First-principles data

| formula | space group | system | functional | remark | result |
|---|---|---|---|---|---|
| Ni adatom on Zn(0001) | - | - | r2SCAN+rVV10 | this method missed its lab check on metal adatoms; the adatom is partly embedded, or the surface buckles under it | adsorption energy from the free atom (negative if bound) -2.671 eV |
| amorphous InGaO_x (In/Ga = 3/1) | - | In atom (bonded to 6 O; 2.57 Å from the defect) at interstitial H (charge -1; as a hydroxyl; nearest metals In at 2.4 Å, In at 2.6 Å, In at 2.8 Å, In at 2.8 Å and In at 3.5 Å) | LAK on r2SCAN geometries | such values missed their lab check, which had only other elements; a learned potential made the glass; it may ionize in a larger cell; metals trap two of the electrons, and in HSE06 such forms are almost never as stable as charge +1; includes a lasting rearrangement of the glass | quadrupole coupling C_Q of ¹¹⁵In 277 MHz |
| diamond-cubic Ge | Fd-3m, No. 227 | substitutional Pt, in its lowest form at each charge | HSE | the spin is unsure | change in formation energy at a hydrostatic volume change of -1.5% (charge -1, Fermi level at the valence band top) -5 meV; change in formation energy at a hydrostatic volume change of +1.5% (charge -1, Fermi level at the valence band top) 2 meV; change in formation energy at -2% biaxial strain in the (001) plane in the most favourable orientation (charge -1, Fermi level at the valence band top) -319 meV; change in formation energy at +2% biaxial strain in the (001) plane in the most favourable orientation (charge -1, Fermi level at the valence band top) -383 meV; change in formation energy at -1% strain under uniaxial stress along [110] in the most favourable orientation (charge -1, Fermi level at the valence band top) -119 meV; change in formation energy at +1% strain under uniaxial stress along [110] in the most favourable orientation (charge -1, Fermi level at the valence band top) -137 meV |
| reaction NiCp(NO)* → Ni(NO)* + (Cp)* on Ni/Si-terminated NiSi(111) precovered with 4.3 I per nm² | - | 1.16 nm² cell | r2SCAN+rVV10//rev-vdW-DF2 | the same calculation in rev-vdW-DF2 missed its lab check on clean surfaces' barriers; the layer rearranges into a higher form than its reference, and a lower one may exist; the saddle has no imaginary mode on a rigid slab; DFT didn't follow the whole path; the saddle is mainly another motion than the bond's breaking; further bonds break past the saddle | activation barrier from the adsorbed reactant 1.64 eV |
| freestanding (110)-oriented rutile TiO2 (P42/mnm) film 6 cation layers thick | - | 2×1 cell, bare, doped with 1 La for Ti and 1 interstitial H per 38 Å² cell, dopants in the second cation layer | r2SCAN+rVV10 | not checked against measurements | mean change on doping in the bond vectors of cation layer 1 (counted from the face near the dopants) 0.42 Å; mean change on doping in the bond vectors of cation layer 2 (counted from the face near the dopants) 0.50 Å; mean change on doping in the bond vectors of cation layer 3 (counted from the face near the dopants) 0.07 Å; mean change on doping in the bond vectors of cation layer 4 (counted from the face near the dopants) 0.04 Å; mean change on doping in the bond vectors of cation layer 5 (counted from the face near the dopants) 0.02 Å; mean change on doping in the bond vectors of cation layer 6 (counted from the face near the dopants) 0.01 Å |
| wurtzite GaN co-doped with Mg (12.5% of cation sites) and Mo (4.17% of cation sites) | - | stress-free, one quasi-random Ga40Mg6Mo2N48 cell, lowest unconstrained path found for polarization reversal in 48 formula units | GGA-PBEsol | not checked against measurements | switching barrier 94.9 meV per formula unit |
| aqueous H3PO4 etching of the Si–O bond in Si((CH2)3NH2)(OH)2-OSiH3, a cluster model of a low-κ film or silane monolayer | - | 3 further explicit waters, etchant at 1 mol/L, associative path | ωB97M-V/SMD//B3LYP-D4 | this method missed its lab check | electronic energy of the reactant complex relative to the separated reactants -104.8 kJ/mol; electronic energy of the first transition state relative to the separated reactants (Si-O forms) -65.9 kJ/mol; electronic energy of the intermediate relative to the separated reactants (adduct) -72.3 kJ/mol; electronic energy of the second transition state relative to the separated reactants (Si-O breaks and H transfer) -46.2 kJ/mol; electronic energy of the product complex relative to the separated reactants -103.2 kJ/mol |
| AlP (F-43m) with Si on 6.25% of the Al sites (1.5×10²¹ cm⁻³) | - | periodic array of neutral dopants, at the undoped r2SCAN lattice, no spin-orbit coupling | HSE06 on r2SCAN geometries | this method missed its lab check | Fermi level above the valence band edge 2.707 eV; optical effective mass of the electrons 0.464 m_e; unscreened plasma energy 2.13 eV |